Calculated properties

gaseous GeCl2(CO)⁻, doublet, in loosely held pieces, anion of: carbonyldichlorogermanium
functional: ωB97X-D3(BJ)
charge on the Ge atom from Hirshfeld population analysis (HPA): -0.19 e
Hirshfeld charge per Cl atom: -0.37 e
Ge Hirshfeld spin population: 0.85
Hirshfeld spin population per Cl atom: 0.07